Computed values

LAK on r²SCAN geometries gives a Ga atom (bonded to 5 O; to 4 O without the defect; 2.85 Å from the defect) at an O vacancy holding one H (charge +1; as H on metal; the missing O was bonded to 1 In and 2 Ga; nearest metals Ga at 1.9 Å, In at 2.0 Å, Ga at 2.9 Å, In at 3.1 Å and Zn at 3.3 Å) in a-InGaZnO (In:Ga:Zn = 1:2:1) (remark: such values missed their lab check; a learned potential made the glass; includes a lasting rearrangement of the glass) a quadrupole coupling C_Q of ⁷¹Ga of 19.6 MHz.